Calculated properties

## Al35MoN36 [Cm]
HSEsol results
density ρ: 3.44 g/cm^3
ΔE vs. competing phases: 51 meV atom⁻¹

## NaI3O8 [P-4]
r²SCAN results
density ρ: 4.61 g/cm^3
ΔE vs. competing phases: -16 meV atom⁻¹
energy of cohesion: 2.84 eV/atom

## ZrMo2O8 [C2/m]
r2SCAN+D4 results
density ρ: 3.93 g/cm^3
ΔE vs. competing phases: 14 meV atom⁻¹
lab value: ZrMo2O8 (phase not stated): density 3.9 g/cm³

## RbCeCuTe4 [P4/nmm]
r2SCAN+rVV10 results
density ρ: 6.18 g/cm^3
ΔE vs. competing phases: 4 meV atom⁻¹
energy of cohesion: 3.75 eV/atom
electronic DOS g(E_F): 0.30 per eV per atom

## ScPtSi [Pnma]
r²SCAN results
density ρ: 8.95 g/cm^3
ΔE vs. competing phases: -56 meV atom⁻¹
energy of cohesion: 6.06 eV/atom
electronic DOS g(E_F): 0.36 per eV per atom

## 2H-WSe2
r2SCAN+rVV10 results
density ρ: 9.15 g/cm^3
ΔE vs. competing phases: -614 meV atom⁻¹
energy of cohesion: 5.21 eV/atom
lab value: density 9 g/cm³ (hexagonal), cohesive energy 5.13 eV per atom (heats of formation)

## Mo2NiAs [C2/m]
r²SCAN results
density ρ: 9.67 g/cm^3
ΔE vs. competing phases: 72 meV atom⁻¹
energy of cohesion: 4.82 eV/atom
electronic DOS g(E_F): 0.57 per eV per atom

## half-Heusler NbFeSb
r2SCAN+rVV10 results
density ρ: 8.71 g/cm^3
ΔE vs. competing phases: -17 meV atom⁻¹
energy of cohesion: 5.07 eV/atom